Calculated properties

NiRu2 (space group P-3m1); HSE06; density of states within about 0.2 eV of the Fermi energy: 0.965 states/eV per atom; mean Fermi speed: 5.181 10⁵ m/s
AlAsO4 (space group No. 65); PET-MAD-S 1.6+D3(BJ) (machine-learned potential); modulus of rigidity (Hill average): 162.6 GPa; aggregate Young's modulus Y (VRH): 395.9 GPa; VRH Poisson's ratio: 0.217; polycrystalline longitudinal sound velocity: 9.334 km/s; transverse sound velocity v_t of the polycrystalline aggregate: 5.608 km/s; θ_D from the mean sound velocity: 891.8 K
Li3TaS4 (space group No. 215); HSE06; calculated E_gap: 3.95 eV
BaIn2Te4 (space group No. 125); HSE06; calculated smallest valence-to-conduction band gap at the same k-point: 1.631 eV
Mg4Pt2GaSi (space group No. 187); PBEsol; resistivity ρ at 300 K: 7.7 μΩ·cm
PdF4 (space group No. 43), +0.8% equibiaxial strain in (001); r2SCAN+D3(BJ)-ATM (remark: without LO-TO splitting); top zone-centre optical mode: 669 cm^-1
Ca3LaFe4C4 (space group I4mm); PBEsol+SOC; calculated E_gap: 0.00 eV
Cd5SSe3Te (space group R3m), +1.2% uniaxial strain along [11-20]; PET-MAD-S 1.6 (machine-learned potential) (remark: without LO-TO splitting); top zone-centre optical mode: 271 cm^-1
Ni2B (space group P63/mmc), on the lattice of Pt2B; LDA; density of states within about 0.2 eV of the Fermi energy: 0.659 states/eV per atom
Ti2SSe2Te (space group P3m1); rVV10; bulk modulus B_0: 37 GPa
Ta3TiW4 (space group P4/mmm); HSE06; density of states within about 0.2 eV of the Fermi energy: 0.850 states/eV per atom; modulus of rigidity (Hill average): 54.05 GPa; aggregate Young's modulus Y (VRH): 151.1 GPa; c11: 333.2 GPa; c12: 200.6 GPa; c13: 207.0 GPa
ZnSb2Se (space group No. 160), cell parameters taken from ZnSb2Te; rVV10 (remark: without LO-TO splitting); top zone-centre optical mode: 183 cm^-1